Calculated properties

With GFN1-xTB (tight binding), we obtain for Si3GeSn2 [I-4m2, #119] (+2% biaxial strain in the (001) plane) an elastic strain energy of 5.148 meV per atom and a ⟨σ∥⟩ (tension positive) of 1.567 GPa. With PET-OMat-S+D3(BJ) (machine-learned potential), we obtain for SnSi5C6 [P3m1, #156] (-1.6% biaxial strain in the (0001) plane) an elastic strain energy of 9.269 meV per atom and a ⟨σ∥⟩ (tension positive) of -8.490 GPa. With DFT-r2SCAN, we obtain for CuAu-ordered InGaP2 [P-4m2] (-0.5% uniaxial strain along [001]) an elastic strain energy of 0.151 meV per atom and a longitudinal stress in uniaxial tension (+) or compression (−) of -0.395 GPa. With SevenNet-l3i5 (machine-learned potential), we obtain for HfZr2TiO8 [I-42m] (+2% biaxial strain in the (001) plane) an elastic strain energy of 12.46 meV per atom and a ⟨σ∥⟩ (tension positive) of 8.687 GPa. Calculations on WMo2Cr [F-43m, #216] (-2.25% biaxial strain in the (001) plane) with DFT-r2SCAN yield an elastic strain energy of 28.22 meV per atom and a ⟨σ∥⟩ (tension positive) of -13.98 GPa. Calculations on ZrCu2Ni2Ga [Imm2, #44] (-0.5% biaxial strain in the (001) plane) with PET-OMat-S (machine-learned potential) yield an elastic strain energy of 0.333 meV per atom and a ⟨σ∥⟩ (tension positive) of -0.826 GPa. With DFT-r2SCAN, we obtain for InAlPAs [R3m, #160] (+0.5% biaxial strain in the (0001) plane) an elastic strain energy of 0.581 meV per atom and a ⟨σ∥⟩ (tension positive) of 0.779 GPa. Calculations on 2H-SnS2 (+2.4% shear strain between [0001] and [11-20]) with PBEsol+D3 yield an elastic strain energy of 0.662 meV per atom and a shear stress τ of 0.428 GPa. With PET-OMat-S (machine-learned potential), we obtain for Ga5Al3Sb4As4 [Amm2, #38] (+1.5% uniaxial strain along [100]) an elastic strain energy of 1.626 meV per atom and a longitudinal stress in uniaxial tension (+) or compression (−) of 1.260 GPa. With DFT-r2SCAN, we obtain for Ag3AsO4 [P-43n, #218] (+2% biaxial strain in the (001) plane) an elastic strain energy of 3.066 meV per atom and a ⟨σ∥⟩ (tension positive) of 1.642 GPa. Calculations on In4N2PSb [P3m1, #156] (-1% biaxial strain in the (0001) plane) with DFT-HSE06 (remark: doubtful) yield an elastic strain energy of 1.879 meV per atom. With DFT-r2SCAN, we obtain for wurtzite MgTe (+1.5% shear strain between [11-20] and [1-100]) an elastic strain energy of 0.307 meV per atom and a shear stress τ of 0.193 GPa. Calculations on wurtzite GaN (+3% shear strain between [0001] and [1-100]) with PET-OMAD-S (machine-learned potential) yield an elastic strain energy of 2.832 meV per atom and a shear stress τ of 2.616 GPa. Calculations on AlB2 [P6/mmm, #191] (-0.5% uniaxial strain along [0001]) with MACE-MPA-0 (machine-learned potential) yield an elastic strain energy of 0.186 meV per atom and a longitudinal stress in uniaxial tension (+) or compression (−) of -1.429 GPa. With DFT-r2SCAN, we obtain for GaAl2PAs2 [P3m1, #156] (+1.2% biaxial strain in the (0001) plane) an elastic strain energy of 3.485 meV per atom and a ⟨σ∥⟩ (tension positive) of 2.111 GPa. Calculations on BeAl2Te3Se [P1] (+3% uniaxial strain along [100]) with DFT-r2SCAN yield an elastic strain energy of 3.449 meV per atom and a longitudinal stress in uniaxial tension (+) or compression (−) of 1.373 GPa. Calculations on CoPdGe4 [R-3m, #166] (-3% biaxial strain in the (0001) plane) with r2SCAN+rVV10 (remark: doubtful) yield an elastic strain energy of 3.516 meV per atom. With MACE-MPA-0 (machine-learned potential), we obtain for Ga3AlAs2Sb2 [R3m, #160] (+1% uniaxial strain along [1-100]) an elastic strain energy of 0.561 meV per atom and a longitudinal stress in uniaxial tension (+) or compression (−) of 0.675 GPa. Calculations on CdLa3O [Pm-3m, #221] (+2% uniaxial strain along [110], other dimensions held) with r2SCAN+D3(BJ) yield an elastic strain energy of 3.706 meV per atom and a longitudinal stress in uniaxial tension (+) or compression (−) of 2.260 GPa. Calculations on Mg2Hg2S3Se [R3m, #160] (-3% biaxial strain in the (11-20) plane) with DFT-PBEsol yield an elastic strain energy of 10.70 meV per atom and a ⟨σ∥⟩ (tension positive) of -2.268 GPa. Calculations on LiRhS2 [P-3m1, #164] (+1.5% shear strain between [0001] and [1-100]) with DFT-r2SCAN yield an elastic strain energy of 0.352 meV per atom and a shear stress τ of 0.477 GPa. With DFT-PBEsol, we obtain for Pd2In3 [P-3m1] (-2% uniaxial strain along [11-20]) (remark: doubtful) an elastic strain energy of 2.281 meV per atom. Calculations on CsCl-type BaTe (-0.5% biaxial strain in the (001) plane) with DFT-r2SCAN yield an elastic strain energy of 0.667 meV per atom and a ⟨σ∥⟩ (tension positive) of -0.475 GPa. Calculations on Pb2ZrTiO6 [Cm, #8] (-4.5% biaxial strain in the (010) plane) with DFT (LDA) yield an elastic strain energy of 44.48 meV per atom and a ⟨σ∥⟩ (tension positive) of -12.59 GPa.